Calculated properties

AgCu3Al2 (Cmmm) by r²SCAN => D(E) averaged from about 0.2 eV below to about 0.2 eV above E_F 0.236 states/eV per atom
intermetallic Ni3Ag (Pm-3m, No. 221), in the unit cell of Ni3In by r²SCAN => D(E) averaged from about 0.2 eV below to about 0.2 eV above E_F 1.042 states/eV per atom, ⟨v_F⟩ 3.157 10⁵ m/s, near-E_F spin polarization -71.66 %, max. atomic spin moment m_s 0.655 μB